First-principles data

Crystal	Symmetry	Case	Functional	Remark	Result
clean NiO(100)	-	reaction Ni* + HfCl4(g) → [1 Hf in Ni's place, with 2 Cl adsorbed]* + NiCl2(g) at a top Ni atom (originally bonded to 5 O), 1.38 nm² supercell	ωB97M-V//r2SCAN+rVV10	not checked against measurements	conversion reaction energy -1.69 eV
α-quartz SiO2	P3221	Cu incorporated on the Si sublattice, overall spin moment 2 μB when the defect charge is -1, 1 μB when it is -2	DD-r2SCAN	-	(-/2-) thermodynamic transition level above the valence band edge 5.81 eV; (-/2-) thermodynamic transition level below the conduction band edge 4.77 eV
a shorted capacitor of tetragonal (P42/nmc) ZrO2 (100) between Ti-ended TiN(111) electrodes	-	8 cation planes thick, clamped to the polar phase's lattice, pseudocubic indices, fourfold axis in the plane along the polar phase's long axis, rock-salt TiN strained to fit the film, abrupt single-domain model	r2SCAN+rVV10	not checked against measurements; a band edge is near the Fermi level in r2SCAN+rVV10, so carriers may spill into the film	magnitude of the film's internal electric field along the surface normal 0.0 MV/cm
dimerized Si(100) (2×1) with a monolayer of H, one on each dimer atom	-	Cl atom (bonded to Al; one of 3 alike) of intact adsorbed AlCl3, adsorbate coverage of 0.85 per nm²	HSE06 ΔSCF on r2SCAN+rVV10 geometries	not checked against measurements	E_B(Cl 2p3/2) − E_B(Cl 2p3/2, Cl bonded to Al in AlCl3 gas) -2.54 eV
monoclinic InGaZnO4	P2/m	O-Sn pair (O(i)–Sn(Ga)), ordered cation sublattice, most stable configuration taken separately for each charge state	HSE06	not checked against measurements	hydrostatic strain-induced shift in formation energy for charge state q = -1 at ΔV/V = -1.5%, with E_F at the valence band maximum 285 meV; hydrostatic strain-induced shift in formation energy for charge state q = -1 at ΔV/V = +1.5%, with E_F at the valence band maximum -289 meV; ΔE_form (-2% biaxial strain, (001) plane, q = -1, E_F at VBM) 574 meV; ΔE_form (+2% biaxial strain, (001) plane, q = -1, E_F at VBM) -557 meV; change in defect formation energy at -1% strain under uniaxial stress along [100], charge state -1, Fermi level at the VBM 83 meV; change in defect formation energy at +1% strain under uniaxial stress along [100], charge state -1, Fermi level at the VBM -83 meV
sapphire (Al2O3)	-	Pb incorporated on the Al sublattice, charge +1, atom: O with 3 Al at 1.84 to 2.00 Å and 1 Pb at 2.03 Å, 2.0 Å from the defect	r2SCAN	-	ground-state q_Bader(O) -1.45 e; Bader charge difference Δq of O (defective minus pristine crystal) 0.22 e
Cu	Fm-3m	Bi on Cu's site	RPBE + defect scattering theory	-	Δρ_0/c in the dilute limit 4.73 μΩ cm per at.%
NH2/NH-terminated β-Si3N4(0001) (6.0 NH2 nm⁻², 6.0 NH nm⁻²)	-	band of the antisymmetric Si-N stretch of NH bonded to two Si (one mode per cell) at the reacting site after the step N-H* + SiMe2(NMe2)2 → N-SiMe2(NMe2)* + HNMe2, 1.5 nm² surface cell	r2SCAN+rVV10	the product may have lower forms	average length of the stretching bonds 1.718 Å; Cartesian interatomic force constant along the bond 19.8 eV/Å²; proportion of the band due to the named motion 67 %
Mo(cyclo[C(CHCH3)CHCHCHCHCH])(PhEt) adsorbed on Mo(110)	-	PhEt: ethylbenzene	optB88-vdW//rev-vdW-DF2	the same calculation in rev-vdW-DF2 missed its lab check	formation energy, ΔE_form, using solid Mo, CH4 gas and H2 gas as references 11.62 eV
t-HfO2:Ba (P42/nmc) with 3.12% Ba on the cation sublattice and 1.56% charge-compensating V_O on the O sublattice	-	in-plane cell vectors of the polar phase's (001) plane scaled by +1% biaxial strain, own orientation of lowest energy, one special quasi-random Hf31BaO63 cell	r2SCAN+rVV10	the tetragonal cell is distorted, and is tetragonal only on average	effective coordination number of barium 8.1; average bond length l_av of Ba 2.647 Å; effective coordination number of hafnium 6.4; average bond length l_av of Hf 2.134 Å; effective coordination number of oxygen 3.2; average bond length l_av of O 2.138 Å
bare monoclinic HfO2(001)	-	O atom (bonded to H and C, and to 2 Hf of the surface; donating an H bond to O) of intact adsorbed MeOH, coverage 0.95 per nm²	r2SCAN+rVV10	the surface is metastable, as it has a lower form; at best metastable, as a reacted form is lower	bond length d(O-H) 1.02 Å; bond length d(O-C) 1.45 Å; shortest O(adsorbate)–Hf(surface) bond length 2.31 Å; largest O(adsorbate)–Hf(surface) bond distance 2.46 Å; donated H-bond length (H···O) 1.62 Å; height h above the top non-H atom of the adsorbate-free slab 0.7 Å
Ru(0001), with a quarter layer of O in hcp hollows (2×2)	-	reaction MoO2Cl2 → MoOCl2* + O*, 1.01 nm² cell, gas at 10 Pa	transition-state theory on optB88-vdW//r2SCAN+rVV10	r2SCAN+rVV10 missed its lab check on sticking probabilities; a higher saddle may lie on the way; the product can fall back, so it assumes a further step that takes 1 s; with estimated vibrations	log10 of the net turnover frequency in s⁻¹ at 150 °C, neglecting competing reactions -5.2; log10 of the net turnover frequency in s⁻¹ at 250 °C, neglecting competing reactions -4.2; log10 of the net turnover frequency in s⁻¹ at 350 °C, neglecting competing reactions -3.4; log10 of the net turnover frequency in s⁻¹ at 450 °C, neglecting competing reactions -3.3